DFT results

With MACE-MPA-0 (machine-learned potential), we obtain for ordered Si0.5Ge0.5O2 (space group P1, No. 1) a formation energy of -2.37 eV/atom.

Calculations on ordered Mg0.2Cd0.8Se (space group I-4m2, No. 119) with DFT (PBEsol) yield a formation energy of -0.69 eV/atom.

Calculations on ordered ZnS0.4Se0.2Te0.4 (space group Cm, No. 8) with PBEsol+D3(BJ) yield a formation energy of -0.48 eV/atom.

With SCAN+rVV10, we obtain for TaSiC2 (space group R3m, No. 160) a formation energy of 0.04 eV/atom.